{"formula": "Pd2Au2AgCu2", "sg": "C2/m, no. 12", "xc": "PET-OMat-S (machine-learned potential)", "Voigt–Reuss–Hill shear modulus [GPa]": 32.04, "Young's modulus (Voigt–Reuss–Hill average) [GPa]": 89.14, "Poisson's ratio (Hill)": 0.391, "longitudinal wave velocity of the polycrystalline aggregate [km s⁻¹]": 3.723, "transverse acoustic velocity v_T in polycrystalline form [km s⁻¹]": 1.573, "elastic-constant Debye temperature T_D [K]": 212.7}